lanthanum iron cobalt silicide La$_{2}$Fe$_{3}$CoSi$_{4}$ (P$\bar{4}$m2); DFT (r2SCAN); electrons per atom (filled shells, La 5d): 2.4; band centre from the Fermi level (filled shells, La 5d): -2.73 eV; electrons per atom (filled shells, La 4f): 0.2; band centre from the Fermi level (filled shells, La 4f): -1.92 eV; electrons per atom (filled shells, Fe 3d): 6.8; band centre from the Fermi level (filled shells, Fe 3d): -2.32 eV
thallium magnesium cadmium bromide Tl$_{2}$MgCdBr$_{6}$ (R$\bar{3}$); r2SCAN with spin–orbit coupling; valence spin splitting: 0.00 meV; valence spin splitting coefficient α: 0.00 eV Å; conduction spin splitting: 0.00 meV; conduction spin splitting coefficient α: 0.00 eV Å
FeNi4Cu2 (C2/m); DFT (r2SCAN); log moment slope with log volume: 0.68; hydrostatic bulk modulus: 195 GPa
MgZr5In3 (P63/mcm); DFT (r2SCAN); reflectance (450 nm): 52 %; reflectance (550 nm): 51 %; reflectance (633 nm): 52 %; reflectance (650 nm): 53 %
PaP$_{2}$S$_{6}$ (P4$_{2}$/m); hybrid DFT (HSE06); calculated band gap: 2.34 eV
GdCoSnH2 (P63/mmc); DFT (r2SCAN); calculated band gap with spin-orbit coupling: 0.00 eV
manganese ruthenium germanide MnRuGe$_{4}$ (I4/mcm); DFT (r2SCAN); electrons per atom (filled shells, Ge 4p): 2.7; band centre from the Fermi level (filled shells, Ge 4p): -4.05 eV
La$_{2}$AgCuO$_{2}$Te$_{2}$ (P$\bar{4}$m2); DFT (r2SCAN); hole mass (in the ab plane): 0.41 m_e; hole mass (along c): 1.8 m_e
Tl2Mn2AsS6 (C2/m); hybrid DFT (HSE06); calculated gap of one spin: 1.88 eV
La4BiSbTe2 (P2/m); r2SCAN+rVV10; field gradient Vzz (Bi): 3.44 ×10²¹ V/m²; field gradient's asymmetry (Bi): 0.02; quadrupole coupling size (Bi): 35.1 MHz; highest NQR line (Bi): 5.86 MHz; field gradient Vzz (Sb): 1.54 ×10²¹ V/m²; field gradient's asymmetry (Sb): 0.02
RbK3Sb2O5 (Cm); DFT (r2SCAN); mean electron effective mass: 1.60 electron masses
manganese tantalum niobium oxide MnTaNbO$_{6}$ (P2$_{1}$2$_{1}$2); r2SCAN+U; field gradient Vzz (Ta): 14.9 ×10²¹ V/m²; field gradient's asymmetry (Ta): 0.38; quadrupole coupling size (Ta): 1140 MHz; highest NQR line (Ta): 241 MHz; field gradient Vzz (Nb): 6.61 ×10²¹ V/m²; field gradient's asymmetry (Nb): 0.35
chromium platinum germanide Cr$_{2}$Pt$_{9}$Ge (P4/mmm); DFT (r2SCAN); states at Fermi level with spin-orbit coupling: 0.97 per eV per atom
MgZn2-type DyRe$_{2}$; DFT (r2SCAN) (remark: metallic, and in good metals electrons carry most of the heat); electronic thermal conductivity by Wiedemann Franz at 300 K: 14 W/(m K); bulk over shear modulus: 4.15; longitudinal sound speed: 4.22 km/s; transverse sound speed: 1.80 km/s; mean sound speed: 2.04 km/s; Debye temperature: 230 K; minimum lattice thermal conductivity: 0.62 W/(m K)
Cm$_{5}$Ru$_{2}$O$_{12}$ (C2/m); DFT (r2SCAN); hole mass (along b): 1.4 m_e; hole mass (along a): 17 m_e
intermetallic HfCuAl$_{5}$ (P4/mmm); DFT (r2SCAN); resistivity times mean free path along worst axis: 11.6 ×10⁻¹⁶ Ω m²
SrNiF4 (I4/mcm); r2SCAN+U; electron mass (in the ab plane): 4.1 m_e; electron mass (along c): 8.6 m_e
Y6GeSe3S2 (C2/m); DFT (r2SCAN); mean Bader charge (Y): 1.73 e; mean Bader charge (Ge): -2.26 e; mean Bader charge (Se): -1.56 e; mean Bader charge (S): -1.72 e
Sn2SbSe3 (Immm); r2SCAN+rVV10; mean Bader basin volume (Sn): 23.9 Å³; mean Bader basin volume (Sb): 25.4 Å³; mean Bader basin volume (Se): 28.7 Å³
nickel aluminum telluride NiAlTe (R3m); r2SCAN+rVV10; plasma frequency: 2.25 eV; rms Fermi velocity: 4.24 ×10⁵ m/s; resistivity times mean free path: 44.1 ×10⁻¹⁶ Ω m²; lowest plasma frequency: 1.86 eV; highest plasma frequency: 2.43 eV; resistivity times mean free path along best axis: 37.4 ×10⁻¹⁶ Ω m²
rubidium magnesium zinc fluoride Rb$_{2}$MgZnF$_{6}$ (Fm$\bar{3}$m); r2SCAN shifted to the HSE06 gap; refractive index at long wavelengths: 1.48; electronic permittivity: 2.18; refractive index at 589 nm: 1.48; Abbe number: 110; onset of direct absorption at 1 per μm: 8.88 eV; calculated onset above band gap: 0.63 eV
Ni2Cu3 (R-3m); DFT (r2SCAN); interband ε2 (0.5 eV): 62; interband ε2 (0.75 eV): 44; interband ε2 (1 eV): 34; interband ε2 (1.25 eV): 31; interband ε2 (1.5 eV): 24; interband ε2 (2 eV): 16
intermetallic Nb$_{2}$Zn$_{3}$Al (R$\bar{3}$m); DFT (r2SCAN); colour CIELAB (L*): 76; colour CIELAB (a*): 0.00; colour CIELAB (b*): 0.00; colour CIELAB (C*): 1
intermetallic CaIn (Pm$\bar{3}$m); DFT (r2SCAN) (remark: metallic, and in good metals electrons carry most of the heat); electronic thermal conductivity by Wiedemann Franz at 300 K: 35 W/(m K); bulk over shear modulus: 1.85; longitudinal sound speed: 3.79 km/s; transverse sound speed: 2.12 km/s; mean sound speed: 2.36 km/s; Debye temperature: 231 K; minimum lattice thermal conductivity: 0.48 W/(m K)
CrHBr$_{4}$ (C2/c); hybrid DFT (HSE06); sizes of the largest moments within atomic spheres (Cr): 2.92 μB
scandium silicide Sc$_{5}$Si$_{3}$ (P6$_{3}$/mcm); DFT (r2SCAN); electrons per atom (filled shells, Sc 3d): 1.8; band centre from the Fermi level (filled shells, Sc 3d): -1.66 eV; electrons per atom (filled shells, Si 3p): 3.4; band centre from the Fermi level (filled shells, Si 3p): -2.38 eV
La8IrAg2 (C2/m); DFT (r2SCAN); volume: 31.8 Å³ per atom
titanium copper silicide Ti$_{3}$Cu$_{4}$Si$_{2}$ (P$\bar{6}$2m); DFT (r2SCAN); calculated band gap: 0.00 eV
intermetallic Au$_{5}$Al$_{2}$ (C2/c); DFT (r2SCAN); mean Bader basin volume (Au): 21.6 Å³; mean Bader basin volume (Al): 6.3 Å³
calcium ruthenium phosphide CaRu$_{2}$P$_{2}$ (I4/mmm); DFT (r2SCAN); unscreened plasma energy of free electrons: 4.20 eV; least unscreened plasma energy over polarisations: 3.85 eV; lowest plasmon: 20.27 eV; sunlight absorbed by an opaque piece: 52 %; daylight through a 10 nm film: 29 %; width of hyperbolic range: 0.00 eV
intermetallic BaAu$_{2}$Sn$_{4}$ (P4$_{2}$/mnm); DFT (r2SCAN); states at the Fermi level per eV per atom of its element (Ba 5d): 0.57; states at the Fermi level per eV per atom of its element (Au 5d): 0.075; states at the Fermi level per eV per atom of its element (Sn 5s): 0.072; states at the Fermi level per eV per atom of its element (Sn 5p): 0.48
zirconium titanium antimonide ZrTi$_{2}$Sb$_{3}$ (Pmc2$_{1}$); DFT (r2SCAN); mean Bader charge (Zr): 1.41 e; mean Bader charge (Ti): 1.20 e; mean Bader charge (Sb): -1.27 e